First-principles data

Calculations on a-Sn0.68In0.21Al0.11O1.84 with DFT-r2SCAN (remark: a learned potential made the glass) yield a static relative permittivity ε_r of 14.7.
With DFT-r2SCAN, we obtain for amorphous silicon scandium oxynitride (Sc/(Si+Sc) = 0.17, N/(N+O) = 0.25) (remark: a learned potential made the glass) a formation energy per atom of -2.484 eV/atom.
Calculations on amorphous Hf45Y28Al27 oxide with r2SCAN with HSE06's shift (remark: a learned potential made the glass) yield a theoretical Tauc gap of 5.62 eV and a refractive index at a wavelength of 633 nm of 1.958.
With r2SCAN with HSE06's shift, we obtain for a-Nb0.87Ti0.13Ox (remark: a learned potential made the glass) a theoretical Tauc gap of 4.07 eV.
Calculations on a-In0.71Hf0.29O1.65 with r2SCAN with HSE06's shift (remark: a learned potential made the glass) yield a refractive index at a wavelength of 633 nm of 2.095.
With r2SCAN with HSE06's shift, we obtain for amorphous Si64Al28Ba8 oxynitride with 35% N (remark: a learned potential made the glass) a theoretical Tauc gap of 5.16 eV and a refractive index at a wavelength of 633 nm of 1.729.
With DFT-r2SCAN, we obtain for a-Hf0.67Si0.27Zr0.06Ox (remark: a learned potential made the glass) a static relative permittivity ε_r of 13.4.
With r2SCAN with HSE06's shift, we obtain for a-SiGeOx (Si:Ge = 81:19) (remark: a learned potential made the glass) a theoretical Tauc gap of 6.03 eV and a refractive index at a wavelength of 633 nm of 1.509.
Calculations on a-Sn0.77Al0.23Ox with DFT-r2SCAN (remark: a learned potential made the glass) yield a static relative permittivity ε_r of 14.1.
Calculations on amorphous boron aluminum oxynitride (B0.7Al0.3O0.879N0.414) with r2SCAN+rVV10 (remark: a learned potential made the glass) yield a ρ of 2.327 g/cm^3, a tensile modulus of 89.6 GPa, an average coordination number of the cations of 3.39, an average bond distance of 1.571 Å and a formation energy per atom of -2.13 eV/atom.
With r2SCAN with HSE06's shift, we obtain for amorphous Ge40Te42Se18 (remark: a learned potential made the glass) a refractive index at a wavelength of 1550 nm of 4.121.
Calculations on a-Te0.66Si0.34 with DFT-r2SCAN (remark: a learned potential made the glass) yield a static relative permittivity ε_r of 10.6.
With r2SCAN with HSE06's shift, we obtain for a-Si0.59Zr0.24Ge0.17Ox (remark: a learned potential made the glass) a theoretical Tauc gap of 5.95 eV and a refractive index at a wavelength of 633 nm of 1.630.
Calculations on a-Zn0.77Al0.23Ox with r2SCAN with HSE06's shift (remark: a learned potential made the glass) yield a refractive index at a wavelength of 633 nm of 1.909.
Calculations on amorphous As40Ge29Te18S13 with r2SCAN with HSE06's shift (remark: a learned potential made the glass) yield a refractive index at a wavelength of 1550 nm of 4.158.
With r2SCAN with HSE06's shift, we obtain for a-Te0.78S0.17Ge0.05 (remark: a learned potential made the glass) a refractive index at a wavelength of 1550 nm of 4.539.